Calculated properties

Crystal	Space group	System	Theory	Remark	Result
Y2CuGa	Fm-3m, No. 225	(110)-oriented surface, 4.9 Å thick film	DFT-LDA	doubtful: it includes the strain energy of another functional's geometry	surface energy 1.24 J/m2
CoC4N2H4Cl2	Cmmm, No. 65	2D sheet, 2L	r2SCAN+rVV10	-	height between the outermost atoms 10.15 Å; mean spacing of the layers 6.019 Å
K4CdCl6 (potassium hexachlorocadmate)	R-3c, No. 167	neutral Cd-on-K antisite defect (8-fold site), supercell size: 44 atoms	GGA-PBEsol	-	net spin moment of the cell 1 μB; largest spin moment on one atom 0.431 μB
TiFePd4	Cmmm, No. 65	neutral Pd-on-Fe antisite defect, 36-atom host supercell, chemical potentials taken from the elemental phases	r2SCAN+rVV10	doubtful: it includes the strain energy of another functional's geometry	formation energy -0.61 eV
InGa2TeSe2	Cm, No. 8	2D sheet, 2L	r2SCAN+D3(BJ)	doubtful	ionization energy 5.26 eV
CaInVF6	P312, No. 149	neutral Xe interstitial, supercell size: 27 atoms	r2SCAN meta-GGA	-	net spin moment of the cell 6 μB; largest spin moment on one atom 1.909 μB
LaVN2	P31	P substituting for N, 1 in 18	mBEEF	-	density of states within about 0.4 eV of the Fermi level 0.616 states/eV per atom
Sn5Te7	P-3m1, No. 164	Sn-site Bi (site 2 of 3), site fraction 1/15	r2SCAN+rVV10	-	substitution energy 0.06 eV
Cs3RbK2Bi2	P3m1, No. 156	Rb-site Na, site fraction 1/4	rMS-RPBEl	doubtful: it includes the strain energy of another functional's geometry	substitution energy 0.22 eV
CaPb4TeSe4	I4/m	-	PET-OMat-S (machine-learned potential)	-	volume 30.5 Å³/atom
Y2RhZn6	P-3m1	(11-20) surface, 5.6 Å film	DFT-LDA	-	density of states within about 0.2 eV of the Fermi level 0.648 states/eV per atom
Co3PdNi2	P4/mmm, No. 123	(101)-oriented surface, 9.8 Å thick film	r2SCAN meta-GGA	-	work function 4.48 eV
Al2S3 (aluminum sulfide)	C2/m, No. 12	(100)-oriented surface, 14.9 Å thick film	DFT-LDA	-	electron affinity 4.72 eV
Y2RhGa3	P63/mmc, No. 194	(10-10)-oriented surface, 4.7 Å thick film	vdW-DF2	-	calculated band gap 0.00 eV
ScNiZn4	Pmma	-	AM05	-	density of states within about 0.4 eV of the Fermi level 0.498 states/eV per atom
Sn5GeSi4	Cm, No. 8	-	HSE06 hybrid DFT	-	calculated widest gap near the Fermi level 0.845 eV; calculated gap between filled and empty levels 0.845 eV
Mn2Pd6Ag	C2/m	(100) surface, 4.1 Å film	r2SCAN meta-GGA	not the ground state	net magnetic moment 1.17 μB/atom
GeSiS3	P21/c, No. 14	-	DFT-LDA	doubtful: it includes the strain energy of another functional's geometry	formation energy -0.57 eV/atom
Cu4ZnCdPb2Te8	Amm2, No. 38	-	HSE06 hybrid DFT	-	density of states within about 0.4 eV of the Fermi level 0.155 states/eV per atom
ZrO2 (zirconia)	C2/m, No. 12	(010)-oriented surface, 11.8 Å thick film	r2SCAN+D3(BJ)-ATM	-	ionization energy 6.71 eV
FrLiPo	P4/nmm, No. 129	Li-site Na, site fraction 1/8	HSE06 hybrid DFT	-	calculated widest gap near the Fermi level 1.812 eV; calculated gap between filled and empty levels 1.812 eV
Ti5Au2Al	I4/mmm	(100) surface, 4.0 Å film	HSE06 hybrid DFT	-	work function 3.85 eV
MgLa2Pt3Zn4	P-4m2, No. 115	neutral La-on-Zn antisite defect (site 2 of 3), supercell size: 30 atoms	HSE12s	-	density of states within about 0.4 eV of the Fermi level 0.475 states/eV per atom
CuInSn	R-3m, No. 166	(11-20)-oriented surface, 4.5 Å thick film	GGA-PBEsol	doubtful	density of states within about 0.2 eV of the Fermi level 0.454 states/eV per atom